Computed values

- WSSe, two-dimensional structure, parallel-stacked bilayer with S in the hollow position: PBE+D3(BJ) (remark: doubtful) ionisation energy 4.3 eV
- Pb4GeCSn2 (space group P-4m2, no. 115), SL with (m, n) = (3, 3): PBEsol DOS within ~0.4 eV of EF 0.397 states/eV per atom
- HfTiV2C2N2 (space group P4/mmm, no. 123), SL with (m, n) = (1, 1): PBEsol ρ_calc 8.050 g cm⁻³, average nearest-neighbor distance ⟨dNN⟩ 2.058 Å, unit-cell parameter a 3.054 Å, unit-cell edge length c 8.413 Å, avg. distance from Ti to its 6 NNs 2.119 Å, avg. distance from Hf to its 6 NNs 2.162 Å
- ThCr2Si2-type SrCo2P2 (space group I4/mmm, no. 139): LDA calculated energy gap 0.0 eV
- Sc2AlN3 (space group I4/mmm, no. 139): PBEsol (remark: doubtful: the gap is so narrow that the bands may be crossed or inverted) calculated energy gap 0.1 eV
- Sc2TaNbO8 (space group Cmmm, no. 65), SL with (m, n) = (2, 2): r2SCAN ΔEf -3.4 eV atom⁻¹
- GaSe, two-dimensional structure, parallel-stacked bilayer, Se on top of Ga: rev-vdW-DF2 ionisation energy 5.7 eV
- Mg3SSe2 (space group I-4m2): r2SCAN (remark: doubtful) hole effective mass (harmonic mean over directions) 0.673 mₑ
- InGaAl2N4 (space group Pm, no. 6), SL with (m, n) = (2, 2): HSE06@PBE calculated energy gap 2.6 eV
- 3R-MoSSe (space group R3m): r²SCAN+rVV10 V/N 19 A^3/atom
- In2B2N2SbAs (space group R3m, no. 160), SL with (m, n) = (1, 1): PBEsol DOS within ~0.4 eV of EF 0.086 states/eV per atom
- Ge2SbBiSe5, two-dimensional structure, two monolayers stacked with a 180° twist, selenium above antimony: r²SCAN+rVV10 (remark: doubtful) ionisation energy 5.2 eV
- PdPtGe2 (space group Pmc21, no. 26), SL with (m, n) = (1, 1): optB88-vdW V/N 17 A^3/atom
- Zn2GeSe2S2 (space group Fmm2, no. 42), SL with (m, n) = (3, 3): LDA V/N 21 A^3/atom
- InGaSeTe, sheet, two layers, parallel, Te over In: HSEsol (remark: doubtful) ionisation energy 6.1 eV
- CdHg2Zn3Se3S3 (space group Cm, no. 8), SL with (m, n) = (1, 1): r2SCAN V/N 24 A^3/atom